{"compound": "clean TiN(100)", "system": "Cl atom (bonded to Mo, and to Ti of the surface; one of 3 alike) of intact adsorbed MoOCl4, coverage 0.86 per nm²", "method": "RPBE ΔSCF on r²SCAN+rVV10 geometries", "remark": "not checked against measurements; partly dissociated, with a bond stretched by over 18%; may be in another magnetic state", "BE(Cl 2p3/2) + Φ(adsorbate-free surface) − BE(Cl 2p3/2, Cl bonded to Mo in MoOCl₄ gas) [eV]": -4.47}